Simulation summary

* Ru (0001), bare, reaction [C6H5N]H* + Ru(dmpd)2 → [C6H5N]Ru(dmpd)* + Hdmpd (Ru(dmpd)2 = bis(2,4-dimethylpentadienyl)ruthenium) at a full inhibitor layer of aniline (bound by aniline → C6H6N* + ½ H2; 1.9 per nm²), 1.57 nm² cell: optB88-vdW//r2SCAN+rVV10 (remark: not checked against measurements) energy of the adsorbed products relative to the separated reactants 0.73 eV
* gas-phase dissociation GaMe3(CO)⁺ → GaMe2(CO) + CH3⁺: ωB97M-V//ωB97X-D3(BJ) (remark: not checked against measurements) energy change on dissociation at 0 K 4.43 eV
* clean (010) face of orthorhombic NiSi (Pnma, shortest axis b), N atom (bonded to 2 C and Si; one of 2 alike) of intact adsorbed SiH(NMe2)3, coverage 0.89 per nm²: PBEsol ΔSCF on r2SCAN+rVV10 geometries (remark: not checked against measurements; the thin slab distorts; the surface is metastable, as it has a lower form; at best metastable, as a reacted form is lower; the hole is probably overscreened in this small cell) ΔEB(N 1s) relative to gas-phase 3DMAS (N bound to 2 C and Si), with Φ of the adsorbate-free surface added to the adsorbate's EB -0.23 eV
* (1,5-cyclooctadiene)(ethylcyclopentadienyl)iridium adsorbed on bare Ir(111), coverage 0.63 per nm², intact: r2SCAN+rVV10 (remark: this method missed its lab check) adsorbate binding energy Eb (more negative = stronger binding) -1.59 eV
* methylated amorphous SiO2 (a model of SiOCH), with 2.8 Si-CH3 and 1.4 OH per nm², carrying the product of O-H* + Ru(tmm)(CO)3 → O-Ru(CO)3(tmm·H)*, reaction Ru(CO)3(tmm·H)* + H2 → Ru(CO)2(tmm·H)(H2)* + CO, 1.45 nm² cell, gas at 10 Pa: transition-state theory on optB88-vdW//r2SCAN+rVV10 (remark: not checked against measurements; a lower path may exist; one patch of a glass that a learned potential made; the precursor's own reaction is doubtful; the slab may have a lower form; with estimated vibrations) decadic logarithm of the rate coefficient in s⁻¹ for reaction out of the adsorbed state at 250 °C -5.0
* a free-standing (011) film of 8 cation layers cut from polar orthorhombic (Pca21) ZrO2, polar axis c, 1×2 cell, with 1 × (OH⁻ added on the positive face and H⁺ added on the negative face) per 76 Å² cell: r2SCAN+rVV10 (remark: not checked against measurements; includes the effect of the field from its faces' net charge) excess normal force per unit width per face along the 5.27 Å cell edge (positive in tension) -0.58 N/m, excess in-plane normal force per unit width per face perpendicular to the 5.27 Å cell edge (positive in tension) 3.13 N/m, unsigned excess shear stress τ per film face along the cell's 5.27 Å side 1.07 N/m
* hydroxylated monoclinic HfO2(-111) (2.3 terminal OH and 2.3 bridging OH per nm²) with adsorbed GeH4, coverage 0.76 per nm², intact: r2SCAN+rVV10 shortest bond length between an H atom of the adsorbate and an Hf atom of the surface 2.36 angstrom, largest Δr(Ge–H) upon adsorption 0.016 angstrom
* the gas-phase reaction GaH2(OEt) → GaH + EtOH: transition-state theory on CCSD(T)//PBE0-D3(BJ) (remark: not checked against measurements) log10[k∞(200 °C)/s⁻¹] -12.6, log10[k∞(300 °C)/s⁻¹] -8.0, log10[k∞(400 °C)/s⁻¹] -4.8
* gas-phase dissociation SiHMeCl → SiHCl + CH3: ωB97M-V//ωB97X-D3(BJ) (remark: not checked against measurements) ΔE_diss(0 K) 2.35 eV
* MoF6 + Al(C2H5)3 → Mo(C2H5)F5 + Al(C2H5)2F (gas-phase ligand exchange): ωB97X-D3(BJ) length of the first reactant's molybdenum–fluorine bond undergoing reaction 1.82 angstrom, Mayer bond order of the reacting Mo-F bond in the first reactant 0.97, Mo partial charge in the first reactant (Hirshfeld scheme) 1.15 e, Al–C bond length (reacting bond, second reactant) 1.96 angstrom, Al-C Mayer BO (reacting bond, reactant 2) 1.03, q(Al) (Hirshfeld, second reactant) 0.57 e
* reaction NbH3Cp2* → NbH2Cp2* + H* on Si-terminated NbSi2(10-12): RPBE//rev-vdW-DF2 (remark: this method puts whole depositions too far uphill) reaction energy for separately adsorbed reactants and products -0.94 eV
* non-crystalline Ga-Zn oxide of metal composition Ga:Zn = 2:1, O atom (bonded to 2 Ga and 1 Zn; 2.81 Å from the defect) at an O vacancy holding one H (charge -1; as H on metal; the missing O was bonded to 2 Ga and 2 Zn; nearest metals Ga at 1.1 Å, Ga at 1.7 Å, Zn at 2.5 Å, Ga at 3.2 Å and Zn at 3.4 Å): DFT (r2SCAN) (remark: not checked against measurements; a learned potential made the glass; metals trap two of the electrons, and in HSE06 such forms are almost never as stable as charge +1; includes a lasting rearrangement of the glass; without the cell's charged background, about 0.2 eV higher per unit of positive charge; with the core hole its sign may differ) initial-state ΔBE(O 1s) vs. the O mean in the defect-free film 0.32 eV, initial-state O 1s core-level binding energy shift relative to the same atom in the defect-free structure -0.16 eV
* polar orthorhombic (Pca21) HfO2 with Lu on 6.25% of the cation sites and Ta on 6.25% of the cation sites, stress-free, one quasi-random Hf28Lu2Ta2O64 cell, single domain, axis 1 the long one and 3 along the polarization as counted from fluorite: DFT (LDA) (remark: not checked against measurements) elastic stiffness coefficient c44 (Voigt notation) 95 GPa, elastic stiffness coefficient c55 (Voigt notation) 100 GPa, elastic stiffness coefficient c66 (Voigt notation) 142 GPa
* nitrogen-on-oxygen substitutional defect in amorphous indium-gallium-zinc oxide (In:Ga:Zn molar ratio of 2:1:2), mean over sites: hybrid DFT (HSE06) (remark: a learned potential made the glass; not checked against measurements, and a related check on crystals missed) ΔE_rxn of O vacancy filling (½N2 reference, charge 0 → -1, EF = EC, negative when favored) 0.40 eV, ΔE_rxn of O vacancy filling (½N2 reference, charge +2 → -1, EF = EC, negative when favored) 0.56 eV
* low-density a-InGaZnO4 model with ρ = 4.75 g·cm⁻³, O atom (of a hydroxyl; neighbours Zn at 2.00 Å (which has 3 O), In at 2.20 Å (5 O), In at 2.36 Å (6 O); H at 0.966 Å; 0.97 Å from the defect) at interstitial H (charge -1; as a hydroxyl; nearest metals Zn at 2.4 Å, In at 2.7 Å, In at 2.8 Å, Zn at 2.9 Å and In at 2.9 Å): DFT (r2SCAN) (remark: not checked against measurements; a learned potential made the glass; metals trap two of the electrons, and in HSE06 such forms are almost never as stable as charge +1; includes a lasting rearrangement of the glass; without the cell's charged background, about 0.2 eV higher per unit of positive charge; with the core hole its sign may differ) initial-state ΔBE(O 1s) vs. the O mean in the defect-free film 0.59 eV, initial-state O 1s core-level binding energy shift relative to the same atom in the defect-free structure 1.03 eV
* the aqueous oxidation of the Ge-Si bond of Ge(GeH3)(SiH3)(OH)-SiH3 (a cluster model of SiGe) by peracetic acid, 3 further explicit waters, etchant at 1 mol/L, multistep oxidation: ωB97M-V/C-PCM//B3LYP-D4 (remark: this method missed its lab check; ωB97M-V's barriers for Ge and SiGe are far above those from measured etch rates) overall free-energy barrier ΔG‡ (25 °C, largest climb from the reactants or any earlier minimum) 101.6 kJ/mol, lg(k/s⁻¹) per bond from Eyring theory at 25 °C and c(etchant) = 1 mol/L -5.0